PBE+D3(BJ) gives substitutional Zn on the Ga site (ZnGa) in β-gallium(II) sulfide (No. 194) (+0.8% (0001) epitaxial strain, dopant fraction 1/16) (remark: doubtful) a net spin magnetisation per cell of 0.221 Bohr magnetons and a highest spin magnetic moment among all atomic sites of 0.018 Bohr magnetons. GGA-PBEsol gives a neutral Sb-on-Te antisite defect (SbTe) (site 3 of 9) in a sheet of Bi$_{2}$Sb$_{4}$Te$_{9}$ (30-atom simulation cell) (remark: doubtful) a net spin magnetisation per cell of 0.000 Bohr magnetons and a highest spin magnetic moment among all atomic sites of 0.000 Bohr magnetons. GGA-PBE gives a neutral Al-site vacancy (VAl) in Li$_{2}$GaAlTe$_{4}$ (No. 82) (32-atom simulation cell) (remark: doubtful) a net spin magnetisation per cell of 0.917 Bohr magnetons. r²SCAN predicts that substitutional Al on the Pt site (AlPt) in vacancy-ordered double perovskite cesium hexaiodoplatinate (site fraction 1/4) (remark: doubtful) has a net spin magnetisation per cell of 0.498 Bohr magnetons and a highest spin magnetic moment among all atomic sites of 0.032 Bohr magnetons. WC gives a neutral interstitial Li atom (Li$_\text{i}$) in calcite calcium carbonate (No. 167) (40-atom simulation cell) a net spin magnetisation per cell of 1 Bohr magnetons and a highest spin magnetic moment among all atomic sites of 0.439 Bohr magnetons. WC gives substitutional As on the O site (AsO) (next to 2 Ti) in Ti$_{3}$SiO$_{8}$ (No. 115) (site fraction 1/16) a net spin magnetisation per cell of 1 Bohr magnetons and a highest spin magnetic moment among all atomic sites of 0.286 Bohr magnetons. DFT-LDA predicts that a neutral In-site vacancy (VIn) (site 1 of 6) in In$_{6}$AsSb$_{5}$ (No. 156) (36-atom simulation cell) (remark: doubtful: the moment doesn't fit the electron count, so bands are partly filled on this k-mesh) has a net spin magnetisation per cell of 0.636 Bohr magnetons and a highest spin magnetic moment among all atomic sites of 0.104 Bohr magnetons. DFT-LDA gives a neutral As vacancy in InGa3P3As (P3m1) (32-atom cell) (remark: doubtful) a net spin magnetisation per cell of 0.000 Bohr magnetons and a highest spin magnetic moment among all atomic sites of 0.000 Bohr magnetons. GGA-PBE predicts that a neutral N-site vacancy (VN) (next to 3 Si) in ordered Ge$_{1.5}$Si$_{1.5}$N$_{4}$ (No. 146) (28-atom simulation cell) has a net spin magnetisation per cell of 0.999 Bohr magnetons and a highest spin magnetic moment among all atomic sites of 0.095 Bohr magnetons. GGA-PBEsol gives substitutional Ga on the Sn site (GaSn) (6-fold site) in Sn$_{3}$Ge$_{2}$SiN$_{8}$ (No. 12) (site fraction 1/6) (remark: doubtful) a net spin magnetisation per cell of 0.189 Bohr magnetons and a highest spin magnetic moment among all atomic sites of 0.030 Bohr magnetons. PBE0 predicts that a neutral Al vacancy in zinc-blende AlP (F-43m) (54-atom cell) (remark: doubtful) has a net spin magnetisation per cell of 3 Bohr magnetons. PBEsol+D3 predicts that substitutional Ag on the Ge site (AgGe) in rutile germanium oxide (No. 136) (site fraction 1/8) (remark: doubtful) has a net spin magnetisation per cell of 0.500 Bohr magnetons and a highest spin magnetic moment among all atomic sites of 0.184 Bohr magnetons. GGA-PBEsol gives a neutral As-site vacancy (VAs) (site 1 of 5) in ordered Ga$_{0.6}$Al$_{0.4}$As (No. 1) (30-atom simulation cell) (remark: doubtful: the moment doesn't fit the electron count, so bands are partly filled on this k-mesh) a net spin magnetisation per cell of 0.778 Bohr magnetons and a highest spin magnetic moment among all atomic sites of 0.051 Bohr magnetons. B3LYP gives a neutral N-site vacancy (VN) (site 3 of 6) in Ga$_{2}$AlN$_{3}$ (No. 8) (36-atom simulation cell) (remark: doubtful) a net spin magnetisation per cell of 0.250 Bohr magnetons and a highest spin magnetic moment among all atomic sites of 0.020 Bohr magnetons. GGA-PBE predicts that a neutral In-site vacancy (VIn) in wolframite-type indium tantalate (24-atom simulation cell) has a net spin magnetisation per cell of 3 Bohr magnetons and a highest spin magnetic moment among all atomic sites of 0.642 Bohr magnetons. r²SCAN+D3(BJ)-ATM predicts that a neutral Zr-on-Ba antisite in BaSrZrTiO6 (F-43m) (40-atom cell) has a net spin magnetisation per cell of 2 Bohr magnetons and a highest spin magnetic moment among all atomic sites of 0.898 Bohr magnetons.